Calculated properties

r2SCAN+rVV10 run on rhombohedral AgBiS8Y4 (R3m) finished: silver phonon band centre = 67 cm-1, yttrium phonon band centre = 146 cm-1, bismuth phonon band centre = 82 cm-1, sulfur phonon band centre = 224 cm-1
r2SCAN+rVV10 run on Ba3Sr3Bi2N2 (P63/mmc) finished: barium phonon band centre = 86 cm-1, strontium phonon band centre = 101 cm-1, bismuth phonon band centre = 60 cm-1, nitrogen phonon band centre = 313 cm-1
r2SCAN run on triclinic Cu2O4P (P-1) finished: copper phonon band centre = 167 cm-1, phosphorus phonon band centre = 622 cm-1, oxygen phonon band centre = 508 cm-1
r2SCAN+rVV10 run on monoclinic HfSrTe3 (C2/m) finished: strontium phonon band centre = 110 cm-1, hafnium phonon band centre = 94 cm-1, tellurium phonon band centre = 102 cm-1
r2SCAN+rVV10 run on rhombohedral As2BeK4 (R-3m) finished: potassium phonon band centre = 102 cm-1, beryllium phonon band centre = 455 cm-1, arsenic phonon band centre = 113 cm-1
r2SCAN+U run on PdCrSbO6 (P42nm) finished: palladium phonon band centre = 274 cm-1, chromium phonon band centre = 315 cm-1, antimony phonon band centre = 236 cm-1, oxygen phonon band centre = 486 cm-1
r2SCAN run on rhombohedral F15Ga3In14O8Pt2 (R-3) finished: platinum phonon band centre = 150 cm-1, indium phonon band centre = 131 cm-1, gallium phonon band centre = 251 cm-1, oxygen phonon band centre = 424 cm-1, fluorine phonon band centre = 261 cm-1
r2SCAN run on tetragonal BaPr2S5Zn (I4/mcm) finished: barium phonon band centre = 72 cm-1, praseodymium phonon band centre = 110 cm-1, zinc phonon band centre = 159 cm-1, sulfur phonon band centre = 211 cm-1
r2SCAN+rVV10 run on cubic Rh2Te4Zn (Fd-3m) finished: zinc phonon band centre = 129 cm-1, rhodium phonon band centre = 179 cm-1, tellurium phonon band centre = 134 cm-1
r2SCAN run on orthorhombic Ge4Sc5 (Pnma) finished: scandium phonon band centre = 195 cm-1, germanium phonon band centre = 154 cm-1
r2SCAN run on tetragonal Bi2BrO4Yb (P4/mmm) finished: ytterbium phonon band centre = 124 cm-1, bismuth phonon band centre = 115 cm-1, oxygen phonon band centre = 395 cm-1, bromine phonon band centre = 86 cm-1
r2SCAN run on rock-salt FNa (Fm-3m) finished: sodium phonon band centre = 221 cm-1, fluorine phonon band centre = 244 cm-1
r2SCAN run on trigonal CaO6PtSb (P-31c) finished: first moment of the normalized phonon density of states = 365 cm-1, TD derived from the average phonon frequency = 700 K, largest phonon band gap = 93 cm-1, vibrational energy at 0 K = 67.9 meV per atom, constant-volume specific heat capacity at 298 K = 0.374 kJ/(kg K)
r2SCAN run on β-CN2Sr (R-3m) finished: strontium phonon band centre = 129 cm-1, carbon phonon band centre = 845 cm-1, nitrogen phonon band centre = 544 cm-1
r2SCAN+U run on monoclinic BaO8V3 (P2_1/m) finished: barium phonon band centre = 76 cm-1, vanadium phonon band centre = 386 cm-1, oxygen phonon band centre = 422 cm-1
r2SCAN run on TbInO3 (P63cm) finished: terbium phonon band centre = 138 cm-1, indium phonon band centre = 180 cm-1, oxygen phonon band centre = 416 cm-1
r2SCAN+U run on BaCuFeF7 (Cc) finished: barium phonon band centre = 90 cm-1, copper phonon band centre = 200 cm-1, iron phonon band centre = 280 cm-1, fluorine phonon band centre = 281 cm-1
r2SCAN run on tetragonal O3SZn4 (I-42m) finished: zinc phonon band centre = 173 cm-1, oxygen phonon band centre = 429 cm-1, sulfur phonon band centre = 303 cm-1
r2SCAN+rVV10 run on trigonal Gd2GeI2 (P-3m1) finished: gadolinium phonon band centre = 101 cm-1, germanium phonon band centre = 156 cm-1, iodine phonon band centre = 81 cm-1
r2SCAN run on HoAsSe (Pnma) finished: first moment of the normalized phonon density of states = 136 cm-1, TD derived from the average phonon frequency = 261 K, largest phonon band gap = 0 cm-1, vibrational energy at 0 K = 25.3 meV per atom, constant-volume specific heat capacity at 298 K = 0.226 kJ/(kg K)
r2SCAN run on triclinic Cu3H2Mo2O10 (P-1) finished: copper phonon band centre = 196 cm-1, molybdenum phonon band centre = 292 cm-1, oxygen phonon band centre = 438 cm-1, hydrogen phonon band centre = 1676 cm-1
r2SCAN run on O7Ru2Y2 pyrochlore finished: first moment of the normalized phonon density of states = 354 cm-1, TD derived from the average phonon frequency = 680 K, largest phonon band gap = 9 cm-1, vibrational energy at 0 K = 65.9 meV per atom, constant-volume specific heat capacity at 298 K = 0.429 kJ/(kg K)
r2SCAN+U run on tetragonal F6MgMnV (P4_2nm) finished: magnesium phonon band centre = 341 cm-1, manganese phonon band centre = 203 cm-1, vanadium phonon band centre = 262 cm-1, fluorine phonon band centre = 292 cm-1
r2SCAN+rVV10 run on monoclinic Cl3Y (C2/m) finished: yttrium phonon band centre = 151 cm-1, chlorine phonon band centre = 165 cm-1